Compound  Case  Functional  Remark  Result
reaction Ru(C6H6)(chd)* → Ru(C6H6)* + chd* on Ru(0001) precovered with 7.5 NH per nm²  1.59 nm² cell, chd: 1,3-cyclohexadiene  optB88-vdW//rev-vdW-DF2  the same calculation in rev-vdW-DF2 missed its lab check on clean surfaces' barriers; DFT didn't follow the whole path  activation barrier from the adsorbed reactant 2.12 eV; energy of the transition state relative to the gas-phase reactant 1.08 eV
4H-SiC  yttrium atom occupying a silicon lattice site (Y_Si), 1×10²⁰ cm⁻³ defects of charge -1 on quasi-cubic Si sites of the 4H lattice, ignoring scattering by free carriers  HSE06 (partly with r²SCAN force constants) + T-matrix and Boltzmann transport  the same calculation in r2SCAN missed its lab check on dopants that give free carriers; the defect's scattering is probably a little low; from a small supercell, whose images affect the defect strongly  lattice thermal conductivity at 300 K (perpendicular to c) 171 W/(m K); lattice thermal conductivity at 300 K (along c) 146 W/(m K)
IrAl(001)/PbTiO3(001)/IrAl(001) capacitor (P4mm film, Ir-terminated electrodes) under short-circuit boundary conditions  16 cation planes thick, ending in TiO2 below and PbO above, CsCl-type IrAl strained to fit the film, abrupt single-domain model, polarized away from the top interface  RPBE on r²SCAN+rVV10 geometries  the same calculation in HSE06 missed its lab check; the electrode is strained by up to 8.3%; carriers spilled into the film in r2SCAN+rVV10, so barriers and fields reflect a pinned band edge, not the interface  electron barrier (interface that the polarization points away from) 0.56 eV; electron barrier (interface that the polarization points toward) -0.24 eV; hole barrier (interface that the polarization points away from) 1.19 eV; hole barrier (interface that the polarization points toward) 1.99 eV
anion dissociation (TeO2F⁻ → TeO2⁻ + F, gas phase)  -  ωB97M-V//ωB97X-D3(BJ)  not checked against measurements  dissociation energy at 0 K 4.59 eV
the aqueous cleavage of the Si-O bond of Si(OSiH3)3-OH (a cluster model of SiO2) by F⁻ with NH4⁺  3 further explicit waters, etchant at 1 mol/L, its parts already together, associative path  r²SCAN-D4/SMD//B3LYP-D4  this method missed its lab check; in ωB97M-V/SMD it lies below a neighboring minimum, so is no barrier from that side; a structure keeps a stray imaginary mode  Gibbs energy of the second transition state relative to the separated reactants (H transfer, 25 °C) 37.8 kJ/mol
loss of Cl⁻ from the loosely bound ClCO⁻ complex to give CO in the gas phase  -  ωB97M-V//ωB97X-D3(BJ)  not checked against measurements  dissociation energy at 0 K 0.15 eV
a-SiO2 with an OH site density of 4.1 sites/nm²  reaction SiMe(NMe2)3 → SiC7H21N3(H)* (in which the surface's O-H bond parts, with what it took from the surface in brackets; SiMe(NMe2)3 = tris(dimethylamino)(methyl)silane), in-plane cell area 1.45 nm²  r²SCAN+rVV10  this method missed its lab check on barriers; one patch of a glass that a learned potential made; the adsorbed and transition states count from slightly different forms of the surface; the reference surface relaxed to a lower form; the slab has a lower form  activation barrier (from the adsorbed state) 0.28 eV
polar o-Hf0.5Zr0.5O2 with 6.25% of the cations replaced by Cr and 1.56% of the O sites left vacant as compensation  0 GPa, Hf15Zr15Cr2O63 quasirandom supercell, single configuration  HSE  not checked against measurements  mean optical permittivity 4.56
wurtzite GaN with Ca on 8.33% of the cation sites and Hf on 8.33% of the cation sites  stress-free, one quasi-random Ga40Ca4Hf4N48 cell, lowest unconstrained path found for polarization reversal in 48 formula units  LDA  not checked against measurements  switching barrier 92.4 meV per formula unit
low-density amorphous structure of InGaZnO4 at 5.24 grams per cubic centimetre  O atom (bonded to 1 In, 1 Ga and 1 Zn; 3.49 Å from the defect) at an O vacancy holding one H (charge +1; as H on metal; the missing O was bonded to 1 In, 1 Ga and 1 Zn; nearest metals Ga at 1.5 Å, Zn at 2.4 Å, In at 3.3 Å, Zn at 3.4 Å and Zn at 3.4 Å)  r²SCAN  such values missed their lab check; a learned potential made the glass  quadrupole coupling C_Q of ¹⁷O 5.06 MHz; field-gradient asymmetry η 0.23
Si–Ge bond-breaking reaction of water with Si(GeH3)(OH)2-GeH3 (a cluster mimicking SiGe) promoted by aqueous ethane-1,2-diamine  1 M etchant, 3 more waters treated explicitly, associative channel  PBE0-D3(BJ)/SMD//B3LYP-D4  this method missed its lab check; the change with temperature is unreliable; ωB97M-V's barriers for Ge and SiGe are far above those from measured etch rates  log10 of the Eyring rate per bond in s⁻¹ (80 °C, 1 mol/L of etchant) 5.9
bare Mo(110)  ordered monolayer of the thiol C11H24S (R-SH → RS* + ½ H2, R = undecyl), 4.77 molecules per nm², 1 per cell  rev-vdW-DF2  not checked against measurements  reaction energy per molecule (from the uncoated surface and the gas, negative if favourable) -3.28 eV; reaction energy per area (from the uncoated surface and the gas, negative if favourable) -15.6 eV/nm²; work function of the uncoated surface 4.83 eV